r²SCAN+rVV10 gives Fm-3m Th(100) on Fm-3m PrN(100) a shortest film–substrate distance of 2.33 Å and an interfacial dipole of 0.603 eV.

r²SCAN+rVV10 with HSE06 band edges gives a KF(100)/K₃OI(100) stack a valence band offset ΔEv (positive if lower in K₃OI) of -5.14 eV and a conduction band offset ΔEc (positive if lower in K₃OI) of 0.905 eV.

r²SCAN+rVV10 with HSE06 band edges gives I-42d ZnCN2(110) on Fd-3m Si(111) a valence band offset ΔEv (positive if lower in Si) of -2.44 eV and a conduction band offset ΔEc (positive if lower in Si) of 1.37 eV.

r²SCAN+rVV10 predicts that the Au(110)/InGaO₃(11-20) interface, coincidence cell 2 has a shortest film–substrate distance of 2.35 Å and an interfacial dipole of 0.438 eV.

r²SCAN+rVV10 predicts that the Na₄OI₂(001)/TlF(100) interface has a W_sep of 0.184 J/m2, a shortest film–substrate distance of 3.68 Å and an interfacial dipole of -0.163 eV.

r²SCAN+rVV10 predicts that the BaMg₂P₂(0001)/KGa₃(110) interface has a W_sep of 0.828 J/m2, a shortest film–substrate distance of 2.59 Å and an interfacial dipole of 0.275 eV.

r²SCAN+rVV10 with HSE06 band edges gives a BaCl₂(001)/GaS(0001) stack a valence band offset ΔEv (positive if lower in GaS) of -1.11 eV and a conduction band offset ΔEc (positive if lower in GaS) of 2.86 eV.

r²SCAN+rVV10 predicts that the hexagonal YSi₂(10-10)/CuInTe₂(001) interface has a shortest film–substrate distance of 2.29 Å and an interfacial dipole of -0.824 eV.

r²SCAN+rVV10 predicts that the TiAl(101)–LaScO₃(100) interface (remark: this method failed a lab check: a work of adhesion's change between two substrates) has a W_sep of 1.74 J/m2, an effective work of adhesion min(W_sep, 2γ_metal) of 1.74 J/m2 and a θc of 98.6 degrees.

a dielectric-dependent hybrid with spin–orbit coupling gives NaNbO3/LaAl0.5Sc0.5O3 on BaTiO3(001) a valence band offset ΔEv (positive if lower in LaAl₀.₅Sc₀.₅O₃) of 0.207 eV, a calculated bandgap of NaNbO₃ of 3.14 eV and a calculated bandgap of LaAl₀.₅Sc₀.₅O₃ of 6.23 eV.

r²SCAN+rVV10 gives the Dy(0001)/cubic TaN(100) interface a W_sep of 2.96 J/m2, a shortest film–substrate distance of 2.26 Å and a contact potential difference Φ(Dy) − Φ(TaN) of 0.264 eV.

r²SCAN+rVV10 predicts that Fm-3m Al(111) on P-3m1 Ba5Nb4O15(0001) has a shortest film–substrate distance of 1.86 Å and an interfacial dipole of 1.81 eV.